Task: estimate the DFT (r2SCAN) result for Mg4Sb2O9 (P-1).
Answer: shear modulus 84.2 GPa, Young's modulus 213 GPa, Poisson ratio 0.26, density 4.94 g/cm³, hydrostatic bulk modulus 150 GPa and universal anisotropy index 0.20

Task: estimate the r²SCAN+rVV10 shifted to the HSE06 gap result for Na2Pb3Te4 (C2/m).
Answer: refractive index at long wavelengths 3.13, electronic permittivity 9.80, refractive index at 589 nm 4.09, birefringence at long wavelengths 0.592, birefringence at 589 nm 1.399 and onset of direct absorption at 1 per μm 2.00 eV

Task: estimate the DFT (r2SCAN) result for TaCrP (Pnma).
Answer: plasma frequency 2.37 eV, rms Fermi velocity 2.78 ×10⁵ m/s, resistivity times mean free path 27.1 ×10⁻¹⁶ Ω m², lowest plasma frequency 2.26 eV, highest plasma frequency 2.42 eV and resistivity times mean free path along best axis 24.8 ×10⁻¹⁶ Ω m²

Q: What does r²SCAN + spin-orbit coupling give for CsCuBrCl (Cmcm)?
A: The valence spin splitting is 0.00 meV, the valence spin splitting coefficient α is 0.00 eV Å, the conduction spin splitting is 0.00 meV and the conduction spin splitting coefficient α is 0.00 eV Å.

Q: What does r²SCAN+rVV10 give for GaSnSe (R-3m)?
A: The states at the Fermi level per eV per atom of its element (Ga 4s) is 0.16, the states at the Fermi level per eV per atom of its element (Ga 4p) is 0.082, the states at the Fermi level per eV per atom of its element (Sn 5s) is 0.029, the states at the Fermi level per eV per atom of its element (Sn 5p) is 0.14 and the states at the Fermi level per eV per atom of its element (Se 4p) is 0.14.

Q: What does DFT (r2SCAN) give for CaZrMn4Si4 (P4/mmm)?
A: The elastic constant (C11) is 205 GPa, the elastic constant (C12) is 109 GPa, the elastic constant (C13) is 76.1 GPa, the elastic constant (C33) is 218 GPa, the elastic constant (C44) is 99.3 GPa and the elastic constant (C66) is 115 GPa.

Q: What does r²SCAN shifted to the HSE06 gap give for TlCd2NpO6 (R3)?
A: The theoretical onset above band gap is 0.05 eV, the onset of direct absorption at 10 per μm is 2.88 eV, the direct absorption at 589 nm is 5.5 per μm and the efficiency of an ideal solar cell 0.5 μm thick by direct absorption is 13.4 %.

Q: What does DFT (r2SCAN) give for Na8GeSi6O18 (R-3m)?
A: The mean electron mass is 0.49 electron masses.

Q: What does DFT (r2SCAN) give for Pd6ScO8 (Fm-3m)?
A: The theoretical band gap is 0.00 eV.

Task: estimate the r²SCAN+rVV10 result for Ba6P3Br2Cl (P-3m1).
Answer: electrons per atom (filled shells, Cl 3p) 5.8 and band centre from the valence band top (filled shells, Cl 3p) -4.57 eV

Task: estimate the r²SCAN+rVV10 result for Rb2KCu2Br7 (I4/mmm).
Answer: volume 28.8 Å³ per atom

Task: estimate the DFT (r2SCAN) result for Ti2GeC MAX phase (remark: metallic, and in good metals electrons carry most of the heat).
Answer: electronic thermal conductivity by Wiedemann Franz at 300 K 39 W/(m K), bulk over shear modulus 1.46, longitudinal sound speed 7.52 km/s, transverse sound speed 4.50 km/s, mean sound speed 4.98 km/s, Debye temperature 626 K and minimum lattice thermal conductivity 1.6 W/(m K)
In the lab, it shows a Debye temperature of 728 K (211 MAX phase, from elastic constants).